Relaxed structures from a DFT study of a recoiling B atom in BN; hexagonal BN structure, bonded to 3 N, 192-atom cell at 0 K, at r2SCAN+rVV10's lattice, 58° from pointing at a bonded neighbour, on a line that passes 0.6 Å from the N atom 4.1 Å ahead

They can include metastable forms, forms that only their symmetry keeps from distorting, and reference structures, such as a clean host or a free molecule. Many lattices were held, and may come from another functional. Learned potentials proposed many of the starting structures, and made any amorphous part.

A supercell after a recoil (96 B and 96 N atoms), relaxed in r2SCAN:
192
Lattice="0 0 12.9958 7.4954 8.6549 6.4979 -7.4954 8.6549 6.4979" pbc="T T T"
B -2.487 2.875 4.867
B 0.008 2.884 4.92
N -1.241 3.6 4.886
N 1.26 3.604 4.946
B -3.738 5.038 4.905
B -1.239 5.04 4.896
B 1.26 5.045 4.925
B 3.76 5.046 4.944
N -4.987 5.758 4.926
N -2.488 5.761 4.909
N 0.011 5.764 4.915
N 2.511 5.766 4.936
N 0.006 1.445 4.996
N -3.655 4.884 7.888
B -1.195 3.465 8.081
N -1.189 4.909 8.078
B -2.44 5.615 8.073
B 0.043 1.31 8.213
N 0.049 2.751 8.177
B 1.295 3.476 8.205
N 1.298 4.917 8.188
N 3.792 4.922 8.2
B 0.053 5.635 8.152
B 2.545 5.643 8.195
N 0.046 7.077 8.178
N 2.542 7.083 8.185
N 5.043 7.086 8.197
B -1.2 7.794 8.234
B 1.296 7.803 8.185
B 3.797 7.81 8.191
B 6.312 7.838 8.246
N 1.291 9.245 8.192
N 3.777 9.249 8.189
N 6.224 9.232 8.233
B 0.047 9.964 8.215
B 2.54 9.97 8.188
B 5.054 9.977 8.203
N -2.453 7.057 8.293
N -1.197 9.235 8.251
B -2.44 9.961 8.285
N -3.671 9.229 8.394
B -4.958 9.949 8.389
B -6.249 7.838 8.515
B -3.657 7.809 8.5
N -6.107 9.181 8.454
N -4.925 7.065 8.852
B -4.928 5.994 9.86
N -4.987 5.834 11.354
B 2.512 7.198 11.444
N 1.261 7.919 11.437
N 3.76 7.92 11.425
B 1.262 9.363 11.405
B 3.76 9.365 11.386
B 6.257 9.377 11.439
N 0.011 10.085 11.422
N 2.509 10.082 11.369
N 5.007 10.087 11.386
B 0.011 11.531 11.405
B 2.51 11.527 11.362
N 1.26 12.248 11.377
N 3.757 12.249 11.356
N -1.236 12.254 11.425
B -1.236 13.698 11.429
B 1.261 13.692 11.417
N -2.486 14.419 11.436
N 0.012 14.415 11.43
N 0.014 1.431 11.51
B -2.474 2.869 11.517
B 0.018 2.867 11.535
N -1.236 3.597 11.518
N 1.264 3.592 11.522
B -3.684 5.019 11.506
B -1.221 5.032 11.531
B 1.266 5.031 11.504
B 3.757 5.033 11.499
N -2.484 5.767 11.548
N 0.015 5.758 11.506
N 2.512 5.755 11.481
B 0.017 7.199 11.488
B 5.006 7.203 11.467
N -1.238 7.925 11.525
N 6.257 7.927 11.495
B -1.236 9.373 11.495
N -2.483 10.098 11.527
B -4.988 11.546 11.489
B -2.485 11.542 11.471
N -3.735 12.259 11.469
B -2.478 7.219 11.594
B -6.246 9.403 11.569
B -3.734 9.402 11.603
N -4.986 10.104 11.575
B -4.991 7.304 11.689
N -6.246 7.951 11.664
N -3.729 7.95 11.679
B 3.816 12.102 14.433
N 2.545 11.401 14.5
N 5.057 11.388 14.52
B 1.277 12.109 14.482
N 1.267 13.546 14.475
N 1.291 9.243 14.637
N 3.791 9.239 14.625
B 0.039 9.96 14.629
B 2.542 9.961 14.587
B 5.045 9.952 14.611
N 0.033 11.397 14.559
B -1.211 12.132 14.613
N -1.21 13.572 14.615
B 0.043 14.289 14.629
N 0.015 2.815 14.701
B 1.269 3.429 14.746
B -1.212 3.46 14.702
N -3.717 4.929 14.681
N -1.219 4.932 14.709
N 1.285 4.911 14.731
N 3.787 4.912 14.737
B -2.46 5.644 14.711
B 0.039 5.632 14.72
B 2.531 5.627 14.728
N -4.959 7.088 14.725
N -2.462 7.089 14.724
N 0.04 7.083 14.71
N 2.536 7.077 14.702
N 5.036 7.078 14.712
B -6.209 7.808 14.748
B -3.706 7.81 14.744
B -1.207 7.803 14.715
B 1.289 7.799 14.688
B 3.785 7.797 14.683
B 6.284 7.8 14.719
N -1.21 9.245 14.694
N 6.292 9.239 14.69
B -2.457 9.97 14.715
N -4.953 11.413 14.738
N -2.458 11.411 14.688
B -3.705 12.136 14.711
B -2.453 14.304 14.673
N -6.204 9.248 14.758
N -3.707 9.251 14.754
B -4.956 9.972 14.756
N 0.054 15.716 14.826
B 2.575 14.055 14.887
B -2.489 7.2 17.95
B 0.011 7.204 17.928
B 2.512 7.207 17.934
N 1.261 7.929 17.934
N 3.76 7.93 17.945
B -4.988 7.199 17.974
B 5.012 7.206 17.952
N -6.234 7.921 18
N -3.737 7.92 17.995
N -1.238 7.925 17.951
N 6.259 7.924 17.971
B -6.236 9.364 18.034
B -3.739 9.362 18.017
B -1.241 9.364 17.977
B 1.261 9.368 17.952
B 3.765 9.369 17.966
B 6.265 9.366 18.009
N -4.984 10.083 18.035
N -2.487 10.085 18.005
N 0.012 10.091 17.974
N 2.511 10.097 17.956
N 5.01 10.091 17.991
B -4.985 11.523 18.03
B -2.491 11.525 18.01
B 0.002 11.526 17.998
B 2.511 11.529 17.979
N -3.735 12.247 18.016
N -1.237 12.252 18.008
N 1.261 12.262 17.994
N 3.76 12.261 18.003
B -1.252 13.691 18.02
B 1.207 13.677 18
N -2.488 14.413 17.999
N 0.008 14.423 18.043
B -0.001 15.879 18.067
N -2.453 11.403 21.25
N 0.039 11.409 21.204
N 2.53 11.415 21.176
N 5.014 11.424 21.185
B -1.211 12.128 21.225
B 1.286 12.131 21.193
B 3.783 12.134 21.184
N -1.21 13.572 21.222
N 1.285 13.577 21.189
B -2.464 14.289 21.227
B 0.036 14.295 21.221
B 2.535 14.299 21.213
N 0.04 15.737 21.231
N -4.948 11.394 21.294
B -3.714 12.119 21.261
B 0.013 15.858 24.469

A supercell after a recoil (96 B and 96 N atoms), relaxed in r2SCAN:
192
Lattice="0 0 12.9958 7.4954 8.6549 6.4979 -7.4954 8.6549 6.4979" pbc="T T T"
B 0.018 2.838 4.946
N -1.232 3.564 4.936
B -3.731 5.003 4.93
B -1.228 5.001 4.922
B 1.27 5.002 4.934
N -2.48 5.727 4.948
N 0.019 5.726 4.926
N 2.518 5.725 4.944
N 0.016 1.401 5.003
N 1.266 3.565 4.964
B 3.767 5.003 4.961
B -2.463 5.565 8.029
B -3.809 7.887 8.027
B -1.126 7.885 8.025
B -1.214 3.477 8.127
N -3.717 4.93 8.07
N -1.209 4.935 8.064
B 0.048 5.663 8.093
N -4.966 7.097 8.07
N 0.048 7.116 8.059
B 1.31 7.85 8.116
B -6.245 7.858 8.121
N -6.161 9.231 8.114
N -3.715 9.284 8.07
N -1.209 9.288 8.066
N 1.282 9.286 8.139
B -5.023 10.011 8.125
B -2.471 10.016 8.099
B 0.049 10.022 8.123
B 0.025 1.336 8.225
N 0.03 2.782 8.186
B 1.279 3.505 8.195
N 1.28 4.955 8.16
N 3.778 4.961 8.209
B 2.537 5.68 8.177
N -2.455 7.105 8.181
N 2.536 7.122 8.162
N 5.029 7.127 8.206
B 3.791 7.853 8.194
B 6.3 7.873 8.208
N 3.772 9.29 8.205
N 6.214 9.27 8.232
B 2.537 10.016 8.192
B 5.045 10.028 8.229
B -2.53 7.176 9.589
B -2.497 7.178 11.31
N 5.016 10.055 11.444
B 2.517 11.496 11.449
B 5.018 11.494 11.429
N 3.766 12.219 11.435
B 1.267 13.66 11.442
N 0.019 14.379 11.449
N 2.518 14.381 11.435
N 0.021 1.395 11.472
B 0.022 2.833 11.53
N 1.27 3.561 11.493
B 1.268 5.003 11.503
B 3.767 5.006 11.462
N 0.02 5.725 11.523
N 2.519 5.726 11.482
B 2.523 7.168 11.498
B 5.02 7.17 11.462
N 1.278 7.891 11.541
N 3.77 7.89 11.469
N 6.264 7.891 11.475
B -6.234 9.337 11.545
B 1.274 9.334 11.519
B 3.77 9.333 11.456
B 6.268 9.334 11.457
N -2.48 10.052 11.54
N 0.026 10.06 11.539
N 2.52 10.055 11.469
B -4.982 11.498 11.505
B -2.48 11.492 11.501
B 0.019 11.498 11.492
N -3.729 12.217 11.489
N -1.23 12.216 11.479
N 1.269 12.219 11.457
B -1.231 13.658 11.461
N -2.479 14.38 11.456
N -1.227 3.553 11.567
B -3.726 4.997 11.583
B -1.231 4.994 11.585
N -2.479 5.699 11.606
B -4.985 7.181 11.618
B 0.025 7.173 11.572
N -6.238 7.893 11.576
N -1.206 7.903 11.602
B -3.741 9.334 11.622
B -1.222 9.334 11.577
N -4.985 10.062 11.579
N -3.756 7.907 11.691
N 5.026 11.431 14.645
B 3.773 12.129 14.624
B 2.517 14.31 14.599
B 1.246 3.485 14.733
N 3.765 4.949 14.714
N 1.261 4.958 14.736
B 0.013 5.677 14.744
B 2.509 5.667 14.726
N 0.017 7.124 14.742
N 2.515 7.113 14.728
N 5.015 7.111 14.727
B -1.233 7.843 14.746
B 1.266 7.835 14.73
B 3.764 7.828 14.721
B 6.265 7.83 14.734
N -1.229 9.288 14.745
N 1.27 9.279 14.725
N 3.77 9.273 14.706
N 6.269 9.274 14.721
B -2.478 10.007 14.748
B 0.021 10.002 14.728
B 2.52 9.989 14.701
B 5.021 9.983 14.694
N -4.972 11.45 14.734
N 0.026 11.446 14.718
N 2.524 11.434 14.672
N -2.474 11.451 14.739
B -3.721 12.172 14.727
B -1.224 12.17 14.724
B 1.274 12.157 14.684
N -1.221 13.61 14.712
N 1.282 13.602 14.66
B -2.464 14.343 14.709
B 0.024 14.333 14.683
N 0.028 15.76 14.673
N -0.009 2.876 14.783
B -1.239 3.511 14.757
N -3.737 4.968 14.754
N -1.241 4.976 14.752
B -2.485 5.688 14.753
N -4.98 7.124 14.763
N -2.482 7.13 14.775
B -6.227 7.838 14.756
B -3.729 7.846 14.756
N -6.224 9.281 14.753
N -3.727 9.289 14.762
B -4.975 10.004 14.751
B -4.982 7.169 17.93
B -2.48 7.17 17.918
B 0.023 7.166 17.914
B 2.521 7.166 17.933
N -6.227 7.887 17.939
N -3.728 7.89 17.942
N -1.23 7.89 17.935
N 1.269 7.888 17.924
B -3.731 9.337 17.931
B -1.229 9.336 17.918
B 1.271 9.331 17.932
N -4.976 10.053 17.944
N -2.478 10.054 17.928
N 0.02 10.054 17.925
B -2.478 11.5 17.932
B 0.021 11.499 17.939
N -3.727 12.217 17.944
N -1.228 12.218 17.937
B 5.019 7.168 17.959
N 3.768 7.888 17.952
N 6.266 7.887 17.965
B -6.229 9.332 17.965
B 3.769 9.331 17.977
B 6.269 9.331 17.997
N 5.017 10.049 18.006
N 2.517 10.05 17.965
B -4.979 11.496 17.961
B 2.517 11.493 17.997
N 1.269 12.217 17.967
B -1.228 13.662 17.956
B 1.273 13.664 17.991
N -2.478 14.381 17.957
N 0.02 14.381 17.982
N 2.519 14.384 18.032
B 0.016 15.827 18.005
B 5.019 11.49 18.053
N 3.764 12.209 18.055
N -4.979 11.447 21.182
N -2.477 11.44 21.156
N 0.023 11.45 21.169
N 2.514 11.454 21.215
N 4.996 11.466 21.241
B -3.741 12.163 21.186
B -1.229 12.169 21.179
B 1.273 12.176 21.208
B 3.763 12.18 21.236
N -1.232 13.605 21.211
N 1.266 13.614 21.235
B -2.484 14.324 21.216
B 0.017 14.331 21.23
N 0.018 15.771 21.246
B 2.515 14.338 21.25
B 0.018 15.824 24.45
